Computed values

Calculations on vacancies created by randomly removing N atoms in Ta2N in P-3m1 (36% of N sites, equivalent to 12.1 per 100 total lattice sites) with DFT (PBEsol) (remark: a cell changed shape, which a film might not allow) yield a typical dNN(N–N) of 2.97 Å, a typical dNN(N→Ta) of 2.09 Å and a typical dNN(Ta–Ta) of 2.81 Å.
With DFT (PBEsol), we obtain for randomly placed N vacancies in Mo2N in I41/amd (12.0 per 100 lattice sites, or 36% of the N sites) (remark: the perfect host distorts too; even the perfect host changes shape in PBEsol, so it may not keep this structure; a cell changed shape, which a film might not allow) a typical dNN(N–N) of 2.81 Å, a typical dNN(N→Mo) of 2.07 Å and a typical dNN(Mo–Mo) of 2.69 Å.
With DFT (PBEsol), we obtain for amorphous Ti36W54N10 (melt-quenched) (remark: its elements have begun to separate, so it may depend on the cell's size; a learned potential made the glass) a N-to-closest-N separation (typ.) of 3.01 Å, a representative nearest-Ti distance for N atoms of 2.00 Å, a representative nearest-W distance for N atoms of 2.11 Å, a Ti-to-closest-Ti separation (typ.) of 2.73 Å, a representative nearest-W distance for Ti atoms of 2.66 Å and a W-to-closest-W separation (typ.) of 2.58 Å.